SnHf₂N (R3m) by DFT-r2SCAN → phonon-limited resistivity at 300 K 18 μΩ cm
Hg₂ZnAu₆Pt₃ (Cmm2), ε_biax = -1% in the (100) plane by DFT-HSE06 → volume 17 Å³/atom
WCa₂Se₅ (C2) by HISS → calculated smallest direct gap 1.559 eV
In2Ga5Sb7 (I-4m2) by DFT-r2SCAN → calculated band gap 0.2 eV